* MgHgTe2 (P3m1): r2SCAN+rVV10 Mg phonon band center 225 1/cm, Hg phonon band center 58 1/cm, Te phonon band center 101 1/cm